[r²SCAN ΔSCF on r²SCAN+rVV10 geometries] clean TiN(100) surface, C atom (in C5H9O2; bonded to 3 H and C; one of 3 alike) of reacted tBuCOOH (split into C5H9O2 (on Ti) and H (on Ti)), θ = 0.86 nm⁻² (remark: not checked against measurements; other products may be lower): initial-state part of the C 1s shift (relative to C bonded to 3 H and C in gaseous tBuCOOH, a mean over 3 such atoms, after adding the adsorbate-free surface's work function) = -0.85 eV